NbAgIn$_2$ (P4/mmm) by rev-vdW-DF2 -> DOS within ~0.4 eV of E$_F$ 0.417 states/eV per atom
Mg$_5$Pd$_6$Sn (P2/m), point defect $\mathrm{Li_{Pd}}$ (next to 7 Mg, 6 Pd and 1 Sn), 1 of 12 replaced by WC -> DOS within ~0.4 eV of E$_F$ 0.366 states/eV per atom